Simulation summary

r²SCAN+rVV10 with HSE06 band edges predicts that a ZnGeN$_2$ (100) (Pna2$_1$)/BN (0001) (P6$_3$/mmc) heterostructure has a valence offset (film less substrate) of 0.12 eV and a conduction offset (film less substrate) of -2.13 eV.
HSE06 gives a GaP (110) (F-43m)/CuCl (110) (F-43m) heterostructure (remark: not checked against measurements) a valence offset (film less substrate) of 0.05 eV and a conduction offset (film less substrate) of -0.09 eV.